(101̄0) wurtzite GaAs surface (No. 186), 3.4 Å film by HSE06@PBE → CBM depth below vacuum 3.3 eV; vs lab value: GaAs (cubic, F-43m): electron affinity 4.07 eV
triclinic H₅As₃O₁₀ (No. 2), atomically thin sheet, 1 layer by WC → CBM depth below vacuum 4.4 eV